DFT results

According to HSE06//r2SCAN+rVV10, the reaction F(g) → F(surface) on F-covered Si(100) at 1.7 F atoms/nm², starting from the clean p(2×2) buckled-dimer surface (1.18 nm² cell) (remark: r2SCAN+rVV10 missed its lab check on metals) has an average reaction energy from zero to this coverage of -5.54 eV.
At the harmonic transition-state theory on RPBE//rev-vdW-DF2 level, C2H2_ads → CHC_ads + H_ads on silicon-terminated Mo5Si3(110) shows a log10 of the forward rate coefficient in s⁻¹ at 200 °C of -3.1, a log10 of the forward rate coefficient in s⁻¹ at 300 °C of -0.2, a log10 of the forward rate coefficient in s⁻¹ at 400 °C of 1.9, a log10 of the site-normalized backward rate constant in s⁻¹ at unit coverages, 300 °C of 2.8 and a base-10 logarithm of the reactive sticking coefficient at 300 °C of -0.3.
According to r2SCAN-D4//ωB97X-D3(BJ), the gas-phase DI channel e⁻ + GeCl3(NiPr2) → 2e⁻ + GeCl2(NiPr2)⁺ + Cl (remark: not checked against measurements) has a thermodynamic threshold energy at 0 K of 10.79 eV.
According to r2SCAN+rVV10, polar Pca2₁ HfO2 containing Co on 6.25% of cation sites together with compensating O-site vacancies on 3.12% of O sites (stress-free, one quasi-random Hf30Co2O62 cell) has an effective coordination number around Co of 5.5, a mean bond length around Co of 2.114 Å, an effective coordination number around Hf of 6.6, a mean bond length around Hf of 2.123 Å, an effective coordination number around O of 3.4 and a mean bond length around O of 2.122 Å.
According to ωB97X-D3(BJ), gaseous ZrCl3(NCO)⁺ (doublet, cation of: trichloro(isocyanato)zirconium) has a Zr–Cl distance (center to ligand) of 2.275 Å, a Zr-N internuclear distance of 2.239 Å, a θ_min(Cl–Zr–Cl) of 113 deg, a largest chlorine–zirconium–chlorine bond angle of 114 deg, a min ∠Cl-Zr-N of 97 deg and a widest Cl–Zr–N angle of 109 deg.
According to ωB97M-V//ωB97X-D3(BJ), gaseous B(CH2tBu)Cl2 (name: dichloro(neopentyl)borane) has a contribution of carbon 2p atomic orbitals to the molecular orbital that loses an electron on vertical ionization of 53 %, a contribution of chlorine 3p atomic orbitals to the molecular orbital that loses an electron on vertical ionization of 31 %, a contribution of hydrogen 1s atomic orbitals to the molecular orbital that loses an electron on vertical ionization of 9 % and a root-mean-square (RMS) radius of the orbital from which the electron is removed in vertical ionization of 2.3 Å.
According to PBE0-D3(BJ), the gas-phase reaction GeF3(OH) → GeF2(OH) + F has a length of the Ge-F bond to the dissociating ligand before dissociation of 1.698 Å, a sum of Wiberg-Mayer bond orders to the leaving ligand of 0.69, a relaxed force constant of the breaking bond of 490 N/m, a Bader charge of the leaving ligand in the reactant of -0.70 e and a vertical electronic dissociation energy (unrelaxed fragments) of 519 kJ/mol.
According to harmonic transition-state theory on optB88-vdW//rev-vdW-DF2, AlHF(a) → AlF(a) + H(a) on the Mo(110) facet (remark: the same calculation in rev-vdW-DF2 missed its lab check on barriers) has a log10 of the site-normalized backward rate constant in s⁻¹ at unit coverages, 300 °C of 10.5.
At the PBE0-D3(BJ)//ωB97X-D3(BJ) level, Rh⁻ production from gas-phase RhBr by electron attachment with Br atom loss (remark: not checked against measurements; includes a large, rough spin-orbit shift; an atom's spin-orbit lowering may be too small) shows a thermodynamic threshold energy at 0 K of 2.18 eV.
According to RPBE//rev-vdW-DF2, Ru(CH3CH)* → Ru* + CH3CH* on the Ru(10-11) surface (remark: an earlier saddle may be higher) has a barrier height from the adsorbed reactant to the transition state of 0.43 eV.
According to r²SCAN, Ir (space group Fm-3m) (in tension along [100], other stresses relaxed) has a true tensile stress σ at ε = 1% of 4.88 GPa, a true tensile stress σ at ε = 2.5% of 12.0 GPa, a true tensile stress σ at ε = 5% of 22.8 GPa, a true tensile stress σ at ε = 7.5% of 31.9 GPa and a true tensile stress σ at ε = 10% of 39.3 GPa.
According to r2SCAN+rVV10, the ligand transfer F* + AlCl(CH3)2 → CH3* + AlFCl(CH3), which hands CH3 to a top Al atom (originally bonded to 2 O and 2 F) on fluorinated α-Al2O3(0001), with 10.2 F per nm² (1.37 nm² cell) (remark: the starting site has a lower form) has an interatomic C-Al distance in the activated complex (bond made by the reaction) of 1.95 Å, an interatomic Al-F distance in the activated complex (bond made by the reaction) of 1.73 Å, a r(Al-C) at the TS, bond broken of 3.05 Å, a r(F-Al) at the TS, bond broken of 1.89 Å and a lower bound on the magnitude of the transition-state imaginary frequency of 61 cm⁻¹.
At the LAK on r2SCAN geometries level, an In atom (bonded to 5 O at 2.06 to 2.22 Å) in low-density amorphous InGaZnO4 (5.53 g/cm³) (defect-free, quenched sample 4) (remark: such values missed their lab check, which had only other elements; a learned potential made the glass) shows a C_Q(¹¹⁵In) of -239 MHz.
According to ωB97M-V//ωB97X-D3(BJ), ion-pair production in the gas phase (e + SiClI2 → SiI2⁺ + Cl⁻ + e) (remark: not checked against measurements) has a thermodynamic threshold energy at 0 K of 8.04 eV.
According to r2SCAN on r2SCAN+rVV10 geometries, intact adsorbed AlMe3 on Rh(111) (clean surface) (coverage 1.01 per nm²) has a work function after adsorption of 4.49 eV.
According to HSE, the vacancy-vacancy pair (VGa–VAs) in zinc-blende GaAs (space group F-43m) (charge +1, spin 1/2, about Cs symmetry, nucleus: Ga with 4 As at 2.45 to 2.47 Å, 2.45 Å from the atom with the most spin) (remark: sensitive to the k-mesh) has a net spin within the atom's Voronoi cell of 0.009 electrons, a local s-channel spin population (PAW-sphere projection) of -0.003 electrons and a Nd↑ − Nd↓ in the atom's PAW sphere of 0.008 electrons.
At the one-shot HSE06 on r2SCAN+rVV10 orbitals and geometries level, a T-phase (P42/nmc) HfO2 (001) film with 8 layers of metal ions and vacuum on both sides (indexed on a 3.6 × 3.6 × 5.2 Å cell, in-plane lattice relaxed, with areas as cut, bare) (remark: not checked against measurements; the film left that phase as it relaxed, and what it became depends on the search) shows a surface excess energy per unit area relative to the parent crystal, averaged over both sides of 0.769 J/m^2 and a total energy relative to the bulk m-phase (P21/c) of 308.0 meV per cation.
At the PBEsol + non-self-consistent spin-orbit coupling on rescaled r2SCAN geometries level, a freestanding 1.95 nm thick membrane with (001) surface orientation, made of WSi2 (space group I4/mmm) (15 atomic layers, both faces Si-terminated and cut 1.29 Å above the next W layer, 300 K, current along [010]) (remark: not checked against measurements) shows a ballistic-limit G/W (chemical potential shift Δμ = -0.2 eV) of 8.94 G₀/nm, a ballistic-limit G/W (chemical potential shift Δμ = -0.1 eV) of 6.46 G₀/nm, a ballistic-limit G/W (chemical potential shift Δμ = +0.1 eV) of 7.06 G₀/nm and a ballistic-limit G/W (chemical potential shift Δμ = +0.2 eV) of 8.82 G₀/nm.
According to r²SCAN, an O atom (bonded to 3 In and 1 Zn; 3.83 Å from the defect) at an O vacancy (charge 0; the missing O was bonded to 3 In and 1 Zn; nearest metals Zn at 1.9 Å, In at 2.0 Å, In at 2.1 Å, In at 2.3 Å and In at 3.7 Å) in amorphous In-Ga-Zn oxide (In:Ga:Zn = 4:1:1) (remark: not checked against measurements; a learned potential made the glass; it may ionize in a larger cell; with the core hole its sign may differ) has an O 1s binding energy shift in the initial-state approximation, relative to the O mean in the pristine film of 0.25 eV and a ΔEB(O 1s, initial state) with respect to the same site in the defect-free cell of -0.18 eV.
At the r2SCAN on r2SCAN+rVV10 geometries level, one NO molecule in BPSG with an atomic ratio B:P:Si = 3:2:14 (modeled as Si28B6P4O75) (at one cell's lowest site, centred 2.76 Å from the nearest atom of the undisturbed glass, closest contact N to O 2.68 Å) (remark: not checked against measurements; the glass is a bond-switching model; the search can miss sites where the gas takes an electron or reacts) shows a solution energy E_sol (gas-phase reference, negative = bound) of -0.10 eV.
At the r2SCAN+rVV10 level, a Pca2_1 ZrO2 (101) slab in vacuum (16 cation layers) (polar axis c, bare, faces named by its polarization as cut) (remark: not checked against measurements; the film left that phase as it relaxed, and what it became depends on the search) shows an effective coordination number in cation layer 1, counted from the positively polarized surface of 5.2, an effective coordination number in cation layer 2, counted from the positively polarized surface of 5.8, an effective coordination number in cation layer 3, counted from the positively polarized surface of 6.5, an effective coordination number in cation layer 4, counted from the positively polarized surface of 6.3, an effective coordination number in cation layer 5, counted from the positively polarized surface of 6.6 and an effective coordination number in cation layer 6, counted from the positively polarized surface of 6.5.
At the r2SCAN+rVV10 level, an O vacancy near the interface of HfO2/SiO2 on Si(001) (2.6 Å into the amorphous SiO2 from interface 1, the upper (001) face of Si against SiO2, total charge 0, reaction: among the atoms of Si-Si + HF, a step that breaks F-H and forms Hf-O, O-Hf, Si-H and Si-F) (remark: one path at one site in one model; a more direct path may be much lower; the reactants have a lower arrangement; not checked against measurements) shows a forward activation energy of 0.72 eV.
At the TASK on r2SCAN geometries level, hexagonal SiC (4H, P6₃mc) with 3.0×10²¹ As atoms/cm³ occupying 6.25% of the Si positions (periodic array of neutral dopants, site beside 4 C (quasi-cubic), at the undoped r2SCAN lattice, site symmetry 3m, no spin-orbit coupling) (remark: not checked against measurements; another form is close in energy, and other methods may prefer it) shows an electron Fermi energy (EF − Ec) from the unperturbed host band structure at the same carrier concentration of 0.608 eV and a DOS at the Fermi level in the rigid-band approximation (undoped host, same electron density) of 1.1e+22 per eV per cm³.
According to transition-state theory on r2SCAN+rVV10, one NH3 molecule in amorphous silicon nitride with 20 at.% incorporated H (SiN:H, simulated as Si44N62H26) (at one cell's bottleneck, in a ring of 9 Si and 9 N atoms, centred 1.7 Å from the nearest atom of the undisturbed glass, closest contact N to H 1.66 Å) (remark: not checked against measurements; the glass is a bond-switching model; for the intact gas, which may also react with the glass; uncertain by an order of magnitude or more; a real film may be far more permeable) has a base-10 logarithm of the gas permeability of that cell in mol/(m·s·Pa) at 200 °C in the dilute limit of -27.1 and a base-10 logarithm of the gas permeability of that cell in mol/(m·s·Pa) at 400 °C in the dilute limit of -23.7.